We ran r²SCAN on Hf4N2O5 (space group I4cm) and found that its mean electron effective mass is 0.81 electron masses. We ran PET-OMAD-S (machine-learned potential) on CdHgSSe (space group Ima2, no. 46) (+1% biaxial strain in the (001) plane) and found that its volume is 27 Å³ per atom.